Simulation summary

DFT (r2SCAN) run on low-density amorphous InGaZnO4 (5.24 g/cm³), O atom (bonded to 2 In, 1 Ga and 1 Zn at 2.03 to 2.29 Å), defect-free, quenched sample 5 (remark: such values missed their lab check; a learned potential made the glass) finished: C_Q(¹⁷O) = -1.86 MHz, η (EFG) = 0.49